Crystal & Symmetry & Theory & Result \\
\hline
TaVTi2Se8 & #2 & optB88-vdW & net spin moment 0.14 μB per atom \\
AgCo4 & #87 & TASK & average DOS within approximately ±0.2 eV of the Fermi level 0.770 states/eV per atom; spin polarization near the Fermi level -71.49 %; highest spin magnetic moment among all atomic sites 1.919 Bohr magnetons \\